- amorphous In-Ga-Zn-O (In:Ga:Zn = 1:3:6), Zn atom (bonded to 4 O; 2.90 Å from the defect) at an O vacancy with one H 2.5 Å away (charge -1; as H on metal; the missing O was bonded to 1 Ga and 2 Zn; the metals nearest to the vacant site are Zn at 1.3 Å, Ga at 1.7 Å, Ga at 2.8 Å, Zn at 2.9 Å and Zn at 3.4 Å): DFT-r2SCAN (remark: such values missed their lab check; a learned potential made the glass; metals trap two of the electrons, and in HSE06 such forms are almost never as stable as charge +1) quadrupole coupling C_Q of ⁶⁷Zn -20.1 MHz, field-gradient asymmetry η 0.35
- amorphous GaZnO_x (Ga/Zn = 1/1), Zn atom (bonded to 4 O; 1.83 Å from the defect) at an O vacancy (charge +2; the missing O was bonded to 2 Ga and 1 Zn; nearest metals Zn at 1.8 Å, Ga at 2.0 Å, Ga at 2.4 Å, Ga at 3.0 Å and Zn at 3.2 Å): HSE06 on r²SCAN geometries (remark: such values missed their lab check; a learned potential made the glass) quadrupole coupling C_Q of ⁶⁷Zn 34.1 MHz
- amorphous In-Zn oxide (In:Zn = 1:2), Zn atom (bonded to 4 O; to 5 O without the defect; 2.98 Å from the defect) at interstitial H (charge +1; as a hydroxyl; nearest metals Zn at 2.3 Å, In at 2.7 Å, Zn at 2.8 Å, In at 2.9 Å and Zn at 3.0 Å): LAK on r²SCAN geometries (remark: such values missed their lab check; a learned potential made the glass; includes a lasting rearrangement of the glass) quadrupole coupling C_Q of ⁶⁷Zn 13.1 MHz
- amorphous In-Ga-Zn oxide (In:Ga:Zn = 1:1:2), Zn atom (bonded to 4 O; to 5 O without the defect; 2.95 Å from the defect) at interstitial H (charge -1; as H on metal; nearest metals Ga at 1.7 Å, In at 1.9 Å, Zn at 2.8 Å, Zn at 2.9 Å and Zn at 3.2 Å): HSE06 on r²SCAN geometries (remark: such values missed their lab check; a learned potential made the glass; usually not the lowest form at this charge) quadrupole coupling C_Q of ⁶⁷Zn 31.4 MHz
- amorphous In-Zn oxide (In:Zn = 1:5), Zn atom (bonded to 4 O; 3.99 Å from the defect) at an O vacancy (charge 0; the missing O was bonded to 4 Zn; nearest metals Zn at 1.6 Å, Zn at 1.7 Å, Zn at 1.8 Å, Zn at 2.0 Å and Zn at 3.4 Å): LAK on r²SCAN geometries (remark: such values missed their lab check; a learned potential made the glass) quadrupole coupling C_Q of ⁶⁷Zn -22.4 MHz
- amorphous GaZnO_x (Ga/Zn = 1/5), Zn atom (bonded to 3 O; to 4 O without the defect; 2.53 Å from the defect) at an O vacancy (charge +2; the missing O was bonded to 1 Ga and 3 Zn; nearest metals Zn at 2.3 Å, Zn at 2.4 Å, Zn at 2.5 Å, Ga at 3.1 Å and Zn at 3.4 Å): LAK on r²SCAN geometries (remark: such values missed their lab check; a learned potential made the glass; includes a lasting rearrangement of the glass) quadrupole coupling C_Q of ⁶⁷Zn 60.1 MHz
- amorphous In-Ga-Zn-O (In:Ga:Zn = 4:1:1), Zn atom (bonded to 4 O at 1.95 to 2.07 Å), non-defective cell, melt-quench realization 5: r²SCAN with semicore states (remark: such values missed their lab check; a learned potential made the glass) quadrupole coupling C_Q of ⁶⁷Zn 27.5 MHz
- amorphous InZnO_x (In/Zn = 2/1), Zn atom (bonded to 4 O at 1.97 to 2.12 Å), non-defective cell, melt-quench realization 8: LAK on r²SCAN geometries (remark: such values missed their lab check; a learned potential made the glass) quadrupole coupling C_Q of ⁶⁷Zn 10.7 MHz
- amorphous InZnO_x (In/Zn = 5/1), Zn atom (bonded to 3 O; to 4 O without the defect; 1.61 Å from the defect) at an O vacancy with one H 2.3 Å away (charge -1; as H on metal; the missing O was bonded to 1 In and 2 Zn; the metals nearest to the vacant site are Zn at 1.5 Å, Zn at 1.6 Å, In at 1.8 Å, In at 3.0 Å and In at 3.7 Å): LAK on r²SCAN geometries (remark: such values missed their lab check; a learned potential made the glass; it may ionize in a larger cell; metals trap two of the electrons, and in HSE06 such forms are almost never as stable as charge +1) quadrupole coupling C_Q of ⁶⁷Zn -14.0 MHz
- amorphous In-Ga-Zn-O (In:Ga:Zn = 10:1:1), Zn atom (bonded to 3 O; to 4 O without the defect; 2.74 Å from the defect) at an O vacancy holding one H (charge +1; as H on metal; the missing O was bonded to 3 In and 1 Zn; nearest metals In at 2.2 Å, In at 2.3 Å, Zn at 2.7 Å, In at 2.7 Å and Zn at 3.6 Å): LAK on r²SCAN geometries (remark: such values missed their lab check; a learned potential made the glass) quadrupole coupling C_Q of ⁶⁷Zn 49.3 MHz
- amorphous In-Ga-Zn oxide (In:Ga:Zn = 2:1:3), Zn atom (bonded to 4 O at 1.94 to 2.00 Å), defect-free, quenched sample 7: LAK on r²SCAN geometries (remark: such values missed their lab check; a learned potential made the glass) quadrupole coupling C_Q of ⁶⁷Zn -12.2 MHz
- amorphous In-Ga-Zn oxide (In:Ga:Zn = 5:1:6), Zn atom (bonded to 4 O; 2.24 Å from the defect) at an O vacancy with one H 2.7 Å away (charge -1; as H on metal; the missing O was bonded to 1 In and 3 Zn; the metals nearest to the vacant site are Zn at 1.6 Å, Zn at 1.8 Å, In at 2.0 Å, Zn at 2.2 Å and Zn at 3.1 Å): HSE06 on r²SCAN geometries (remark: such values missed their lab check; a learned potential made the glass; it may ionize in a larger cell; metals trap two of the electrons, and in HSE06 such forms are almost never as stable as charge +1) quadrupole coupling C_Q of ⁶⁷Zn -29.6 MHz
- amorphous GaZnO_x (Ga/Zn = 1/2), Zn atom (bonded to 4 O; 3.31 Å from the defect) at an O vacancy (charge +2; the missing O was bonded to 1 Ga and 2 Zn; nearest metals Zn at 2.3 Å, Zn at 2.6 Å, Ga at 2.9 Å, Zn at 3.1 Å and Zn at 3.1 Å): HSE06 on r²SCAN geometries (remark: such values missed their lab check; a learned potential made the glass) quadrupole coupling C_Q of ⁶⁷Zn 19.6 MHz
- amorphous In-Ga-Zn-O (In:Ga:Zn = 1:2:1), Zn atom (bonded to 4 O; 2.80 Å from the defect) at an O vacancy (charge +2; the missing O was bonded to 1 In and 2 Ga; nearest metals In at 2.4 Å, Ga at 2.4 Å, Zn at 2.7 Å, Zn at 2.8 Å and Zn at 3.0 Å): HSE06 on r²SCAN geometries (remark: such values missed their lab check; a learned potential made the glass) quadrupole coupling C_Q of ⁶⁷Zn -15.8 MHz
- amorphous In-Ga-Zn oxide (In:Ga:Zn = 2:1:2), Zn atom (bonded to 5 O at 1.98 to 2.20 Å), defect-free, quenched sample 5: LAK on r²SCAN geometries (remark: such values missed their lab check; a learned potential made the glass) quadrupole coupling C_Q of ⁶⁷Zn 19.6 MHz
- amorphous In-Ga-Zn-O (In:Ga:Zn = 1:3:2), Zn atom (bonded to 4 O; 3.73 Å from the defect) at an O vacancy with one H 2.2 Å away (charge -1; as H on metal; the missing O was bonded to 3 Ga; the metals nearest to the vacant site are Ga at 1.6 Å, Ga at 1.6 Å, Ga at 2.5 Å, Ga at 3.2 Å and Ga at 3.3 Å): LAK on r²SCAN geometries (remark: such values missed their lab check; a learned potential made the glass; metals trap two of the electrons, and in HSE06 such forms are almost never as stable as charge +1) quadrupole coupling C_Q of ⁶⁷Zn -8.1 MHz
- amorphous GaZnO_x (Ga/Zn = 5/1), Zn atom (bonded to 4 O; 3.73 Å from the defect) at an O vacancy (charge +2; the missing O was bonded to 3 Ga and 1 Zn; nearest metals Ga at 1.9 Å, Ga at 2.3 Å, Zn at 2.5 Å, Ga at 2.8 Å and Ga at 3.0 Å): HSE06 on r²SCAN geometries (remark: such values missed their lab check; a learned potential made the glass; includes a lasting rearrangement of the glass; the sign means little, as η is near 1) quadrupole coupling C_Q of ⁶⁷Zn 11.1 MHz
- amorphous In-Ga-Zn-O (In:Ga:Zn = 1:1:4), Zn atom (bonded to 5 O at 1.98 to 2.34 Å), non-defective cell, melt-quench realization 5: r²SCAN with semicore states (remark: such values missed their lab check; a learned potential made the glass) quadrupole coupling C_Q of ⁶⁷Zn 30.3 MHz
- amorphous GaZnO_x (Ga/Zn = 2/1), Zn atom (bonded to 4 O at 1.95 to 2.03 Å), non-defective cell, melt-quench realization 5: r²SCAN with semicore states (remark: such values missed their lab check; a learned potential made the glass) quadrupole coupling C_Q of ⁶⁷Zn 29.0 MHz
- amorphous In-Zn oxide (In:Zn = 1:3), Zn atom (bonded to 4 O; 2.81 Å from the defect) at an O vacancy holding two H (charge 0; as two H on metals; the missing O was bonded to 3 In and 1 Zn; nearest metals In at 1.7 Å, Zn at 2.3 Å, In at 2.4 Å, In at 2.7 Å and In at 3.6 Å): DFT-r2SCAN (remark: such values missed their lab check; a learned potential made the glass) quadrupole coupling C_Q of ⁶⁷Zn 32.3 MHz, field-gradient asymmetry η 0.26
- InGaZnO$_4$ (amorphous, quench rate = 3 K/ps), Zn atom (neighbours O at 1.90, 1.94 and 2.07 Å; H at 1.74 Å; nearest metal Ga at 3.18 Å; 1.74 Å from the defect) at an O vacancy holding one H (charge +1; as H on metal; the missing O was bonded to 1 In, 1 Ga and 1 Zn; nearest metals Zn at 1.8 Å, In at 2.0 Å, Ga at 2.5 Å, Ga at 3.3 Å and In at 3.7 Å): HSE06 on r²SCAN geometries (remark: such values missed their lab check; a learned potential made the glass; the sign means little, as η is near 1) quadrupole coupling C_Q of ⁶⁷Zn -20.9 MHz, field-gradient asymmetry η 0.87
- amorphous InZnO_x (In/Zn = 1/1), Zn atom (bonded to 5 O at 1.94 to 2.22 Å), non-defective cell, melt-quench realization 7: r²SCAN with semicore states (remark: such values missed their lab check; a learned potential made the glass; the sign means little, as η is near 1) quadrupole coupling C_Q of ⁶⁷Zn 30.7 MHz
- amorphous In-Ga-Zn oxide (In:Ga:Zn = 4:2:3), Zn atom (bonded to 5 O; to 4 O without the defect; 3.79 Å from the defect) at an O vacancy with one H 2.7 Å away (charge -1; as H on metal; the missing O was bonded to 1 In, 1 Ga and 1 Zn; the metals nearest to the vacant site are Zn at 1.8 Å, In at 1.8 Å, In at 2.8 Å, In at 2.9 Å and Ga at 3.1 Å): DFT-r2SCAN (remark: such values missed their lab check; a learned potential made the glass; metals trap two of the electrons, and in HSE06 such forms are almost never as stable as charge +1) quadrupole coupling C_Q of ⁶⁷Zn 13.8 MHz, field-gradient asymmetry η 0.35
- amorphous In-Ga-Zn-O (In:Ga:Zn = 3:2:1), Zn atom (bonded to 4 O; 3.92 Å from the defect) at interstitial H (charge -1; as a hydroxyl; nearest metals Ga at 2.5 Å, In at 2.6 Å, Zn at 2.6 Å, Zn at 3.0 Å and In at 3.1 Å): LAK on r²SCAN geometries (remark: such values missed their lab check; a learned potential made the glass; it may ionize in a larger cell; metals trap two of the electrons, and in HSE06 such forms are almost never as stable as charge +1; includes a lasting rearrangement of the glass) quadrupole coupling C_Q of ⁶⁷Zn -21.8 MHz